Computed values

DFT (r2SCAN) predicts that the (221) surface of VCuAl2 (P4/mmm) has a surface formation energy of 1.96 J/m^2.
DFT (r2SCAN) gives the (1 0 0) facet of V2In2O7 (C2/m) a surface formation energy of 0.88 J/m^2.
an optimally tuned hybrid (PBE-based, with a spin-orbit correction) predicts that clinobarylite (Be2BaSi2O7) has a calculated E_g^dir − E_g (optimally tuned hybrid) of 0.35 eV.
DFT (r2SCAN) gives Ga4Pd6Ra (P-6m2) a shear modulus G of 35 GPa and an elastic modulus of 96 GPa.
HSEsol predicts that RhAl7Ag8Te16 (I-4) has a magnetic moment per atom of 0.06 μB per atom.
DFT (r2SCAN) gives the (10-11) facet of GaCo3Zr2 (P6_3/mmc) a WF of 3.53 eV.
r2SCAN+rVV10 predicts that PdMg4Y (Pmma) has a B_0 of 54 GPa.
DD-RSH-CAM gives ordered MgTe0.8Se0.2 (P3m1) a calculated DD-RSH-CAM band gap of 3.39 eV.
r2SCAN+rVV10 predicts that CuCdAlTe3 (Cm) has a B_0 of 52 GPa.
DFT (r2SCAN) gives the (10-11) facet of AlB2-type CaSi2 a WF of 3.89 eV.
DFT (r2SCAN) gives InCl3 (Cmcm) a heat of formation of -1.30 eV atom⁻¹. As measured, InCl3 (C2/m) has a formation enthalpy of -128.4 kcal/mol (298 K).
r2SCAN+rVV10 predicts that CdAg2GeTeSe3 (Cm) has a density ρ of 5.84 g cm⁻³, a decomposition energy (negative if stable) of 40 meV atom⁻¹ and a cohesive energy E_c of 3.08 eV atom⁻¹.
DFT (r2SCAN) predicts that CrN2 (P6_3/mmc) has a heat of formation of -0.34 eV atom⁻¹.
DFT (r2SCAN) gives Al2Mn3Ge (C2/m) a surface energy of the most stable facet and termination of 0.99 J/m^2 and a WF of the most easily formed facet in its most stable termination of 4.29 eV.
DFT (r2SCAN) predicts that the (0 1 0) facet of Fe3Mn13 (Amm2) has a surface formation energy of 1.80 J/m^2.
DFT (r2SCAN) gives the (0 1 0) facet of double perovskite ScCa2SbO6 a surface formation energy of 1.52 J/m^2.